Calculated properties

LDA predicts that Cs3O4F in I4/mmm (at 2 GPa) has a DOS within ~0.2 eV of E_F of 1.359 states/eV per atom. optB86b-vdW gives Ag4CuAl3 in P2/m a computed bandgap energy of 0.0 eV. HSE06 predicts that KNaSr2Cl6 in R3 (+0.75% [11-20] uniaxial strain) (remark: doubtful) has a hole effective mass (harmonic mean over directions) of 2.281 m₀. PBEsol predicts that Sr2ScIn3O8 in R-3m has a lowest Γ-point phonon frequency excluding acoustic modes (imaginary reported as negative) of 94.91 1/cm, an average high-frequency dielectric constant of 4.185, a directionally averaged long-wavelength refractive index of 2.046 and an optical anisotropy Δn (n_e − n_o) of 0.022.